Simulation summary

gallium nitride (GaN) (P63mc), wurtzite structure, under a constant hydrostatic pressure of 8 GPa, in tension along [2-1-10], other stresses relaxed, stress and strain counted from the hydrostatic state / r2SCAN meta-GGA / min. phonon freq. (20% tensile strain, small-supercell q-points, excl. Γ acoustic modes, imaginary if < 0): 2.73 THz
Al (Fm-3m), in shear on (110) along [001], other stresses relaxed / r2SCAN meta-GGA / lowest vibrational frequency of a small supercell strained 17.5% in shear (rigid translations removed, imaginary shown as negative): 2.07 THz